DFT results

Crystal	Symmetry	System	Theory	Remark	Result
NiSeTe	P2_13	-	GGA-PBEsol	-	bulk modulus B_0 101 GPa
C14H12N2Se4	P-1	under 2 GPa pressure	HSE06+D3	-	mean atomic volume 10.8 Å^3/atom
ordered Pb2SnS1.5Te1.5	P3m1	-	PET-OMAD-S (machine-learned potential)	-	bulk modulus B_0 47 GPa
Sr2GeO2Te2	C2/m	under 6 GPa pressure	PET-OMAD-S (machine-learned potential)	-	mean atomic volume 20.3 Å^3/atom
NbW2Mo3Co7	R3m	-	PBEsol+DMFT	-	largest paramagnetic-state d-shell local moment at long times 0.498 μB; largest instantaneous d-shell magnetic moment 1.790 μB; effective mass enhancement 1.401
BeGa2Te4	I-4	-	GGA-PBEsol	-	calculated electronic band gap 0.74 eV
NpSO5	-	sheet	HSE06 hybrid DFT	-	calculated electronic band gap 3.09 eV
C18H12N4	P-1	+3% biaxial strain in the (001) plane	r2SCAN+D3(BJ)	doubtful	m_e* 1.43 mₑ